formula, space group, case, method, remark, electron effective mass [m₀], experiment
monoclinic ZrO2, -, biaxially strained by -1.5% in the (010) plane, DFT-PBE, -, 1.28, -
K2AgAlCl6, #225, -, DFT-PBEsol, -, 0.31, -
Ba3HfTi2O9, #25, +1.6% axial strain in the [010] direction, DFT-PBEsol, -, 0.72, -
GeSi3O8, #12, biaxially strained by +0.5% in the (001) plane, DFT-PBEsol, -, 0.44, -
LiAlTi2O6, #25, 3 GPa, DFT-PBE, doubtful, 2.35, -
Pb2HfZrO6, #99, "biaxially strained by +2% in the (100) plane, cell otherwise fixed", DFT-PBE, -, 0.34, -
GeSb2S2Te2, -, "2D sheet, under an in-plane biaxial strain of +1.6%", DFT (LDA), -, 0.12, -
NaCO2, #14, +0.5% axial strain in the [010] direction, DFT-PBEsol, -, 2.89, -
Ge3Si3N8, #146, -, DFT-PBEsol, -, 0.36, -
HfZrS4, #12, biaxially strained by +1% in the (100) plane, DFT-PBE, doubtful, 0.62, -
Al6SbAs5, #156, -, DFT-PBEsol, -, 0.32, -
Cs2InBiBrCl5, #107, "-2.25% [001] uniaxial strain, lateral dimensions fixed", DFT-PBE, -, 0.26, -
zircon-type ScPO4, #141, -, DFT-r2SCAN, doubtful, 4.75, -
elpasolite Cs2NaInCl6, -, biaxially strained by +0.8% in the (001) plane, DFT-PBE, -, 0.44, -
ScGaAlN3, P3m1, -, DFT (LDA), -, 0.29, -
Ta2O5, #65, biaxially strained by +0.5% in the (100) plane, DFT-r2SCAN, doubtful, 0.43, -
BaSrZr2O6, #25, biaxially strained by +0.75% in the (001) plane, LAK, -, 0.55, -
InGaO3, #8, -, DFT-PBEsol, -, 0.28, -
W2MoO9, P-3m1, +1.2% biaxial strain in the (11-20) plane, DFT-r2SCAN, doubtful, 0.24, -
grattarolaite (Fe3PO7), R3m, -1.2% biaxial strain in the (0001) plane, LDA+U, not the ground state; doubtful, 2.46, -
Sn3Ge5S4Se4, -, "2D sheet, under an in-plane biaxial strain of +2%", DFT (LDA), -, 0.19, -
Sc2AlGaO6, #8, biaxially strained by +1.2% in the (010) plane, DFT-PBE, -, 0.54, -
Sn3SiC4, #215, -, PBE+D3, -, 0.51, -
B1 RbCl, -, -, DFT-PBE, -, 0.43, "electron mass = 1.04 m_e (rock salt, polaron mass)"
GeSb2Se2Te2, -, "2D sheet, in-plane uniaxial ε = -2%, ⊥ shortest lattice translation", DFT-r2SCAN, doubtful, 0.15, -
SnSiGe2O8, P-1, "+1% biaxial strain in the (001) plane, other dimensions held", DFT-r2SCAN, -, 0.27, -
Ta2VNbO10, #38, -, MS2, -, 1.22, -
MgGeO2, #99, 3 GPa, rev-vdW-DF2, -, 0.59, -
In2Hf2O7, Fd-3m, at 6 GPa, DFT-PBEsol, doubtful: the gap is so narrow that the bands may be inverted, 0.18, -
Cu2PbGeS4, #82, biaxially strained by +1.2% in the (001) plane, DFT-r2SCAN, doubtful, 0.50, -
BeZnS2, P3m1, -, DFT-PBEsol, doubtful, 0.24, -
Ag2GaAlS4, #82, -, DFT-PBE, -, 0.18, -